{"compound": "Li3Pr2(BO3)3", "space_group": "P21/c", "method": "r2SCAN meta-GGA", "elastic shear modulus [GPa]": 44, "Young's modulus [GPa]": 115}
{"compound": "tetragonal Os4ThNa2Si2P2", "space_group": "P4/nmm", "method": "r2SCAN meta-GGA", "elastic shear modulus [GPa]": 58, "Young's modulus [GPa]": 149}
{"compound": "trigonal lead magnesium selenide (Pb2MgSe3)", "space_group": "P-3m1", "method": "r2SCAN+rVV10", "elastic shear modulus [GPa]": 30, "Young's modulus [GPa]": 77}
{"compound": "tetragonal Cu5Sm2Ba4SbO14", "space_group": "P4/mbm", "method": "r2SCAN meta-GGA", "elastic shear modulus [GPa]": 56, "Young's modulus [GPa]": 146}
{"compound": "Nd4PoTe5", "space_group": "Pmc21", "method": "r2SCAN+rVV10", "elastic shear modulus [GPa]": 28, "Young's modulus [GPa]": 71}
{"compound": "monoclinic zirconium nitride (Zr5N7)", "space_group": "C2/m", "method": "r2SCAN meta-GGA", "elastic shear modulus [GPa]": 108, "Young's modulus [GPa]": 280}
{"compound": "orthorhombic sodium molybdenum oxide (NaMoO3)", "space_group": "Pnma", "method": "r2SCAN meta-GGA", "elastic shear modulus [GPa]": 96, "Young's modulus [GPa]": 234}
{"compound": "tetragonal hafnium zirconium nitride (HfZr2N3)", "space_group": "I4/mmm", "method": "r2SCAN+rVV10", "elastic shear modulus [GPa]": 163, "Young's modulus [GPa]": 407}
{"compound": "rhombohedral silver tantalum oxide (AgTaO3)", "space_group": "R-3c", "method": "r2SCAN meta-GGA", "elastic shear modulus [GPa]": 74, "Young's modulus [GPa]": 196}
{"compound": "hexagonal La3NTe", "space_group": "P6_3/mmc", "method": "r2SCAN+rVV10", "elastic shear modulus [GPa]": 27, "Young's modulus [GPa]": 72}
{"compound": "cubic chromium beryllium silicide (Cr2Be3Si)", "space_group": "P4_332", "method": "r2SCAN meta-GGA", "elastic shear modulus [GPa]": 161, "Young's modulus [GPa]": 343}
{"compound": "monoclinic nickel platinum boride (Ni7Pt2B8)", "space_group": "C2/m", "method": "r2SCAN meta-GGA", "elastic shear modulus [GPa]": 76, "Young's modulus [GPa]": 208}
{"compound": "monoclinic V2BeSi21O48", "space_group": "C2", "method": "r2SCAN+rVV10", "elastic shear modulus [GPa]": 40, "Young's modulus [GPa]": 89}
{"compound": "monoclinic nickel platinum silicide (NiPtSi2)", "space_group": "P2_1/m", "method": "r2SCAN meta-GGA", "elastic shear modulus [GPa]": 86, "Young's modulus [GPa]": 225}
{"compound": "rhombohedral La4RbAs2Te3", "space_group": "R-3m", "method": "r2SCAN meta-GGA", "elastic shear modulus [GPa]": 26, "Young's modulus [GPa]": 64}
{"compound": "tetragonal Fe2VAl intermetallic", "space_group": "I4/mmm", "method": "r2SCAN meta-GGA", "elastic shear modulus [GPa]": 165, "Young's modulus [GPa]": 402}
{"compound": "trigonal Al2ZnP2S", "space_group": "P3m1", "method": "r2SCAN meta-GGA", "elastic shear modulus [GPa]": 46, "Young's modulus [GPa]": 116}
{"compound": "Sr2ThAs2Se", "space_group": "P-3m1", "method": "r2SCAN meta-GGA", "elastic shear modulus [GPa]": 38, "Young's modulus [GPa]": 93}
{"compound": "Ca3(AsO4)2", "space_group": "R-3c", "method": "r2SCAN meta-GGA", "elastic shear modulus [GPa]": 37, "Young's modulus [GPa]": 99}
{"compound": "orthorhombic yttrium aluminum carbide (YAl3C3)", "space_group": "Pnma", "method": "r2SCAN meta-GGA", "elastic shear modulus [GPa]": 144, "Young's modulus [GPa]": 336}
{"compound": "Ba23Sr6CuO30", "space_group": "P1", "method": "r2SCAN meta-GGA", "elastic shear modulus [GPa]": 34, "Young's modulus [GPa]": 89}
{"compound": "orthorhombic sodium carbide (NaC)", "space_group": "Immm", "method": "r2SCAN+rVV10", "elastic shear modulus [GPa]": 26, "Young's modulus [GPa]": 62}
{"compound": "orthorhombic RhBa2HO2", "space_group": "Immm", "method": "r2SCAN meta-GGA", "elastic shear modulus [GPa]": 39, "Young's modulus [GPa]": 102}
{"compound": "anti-Ruddlesden-Popper Ba4Sb2O", "space_group": "I4/mmm", "method": "r2SCAN meta-GGA", "elastic shear modulus [GPa]": 23, "Young's modulus [GPa]": 57}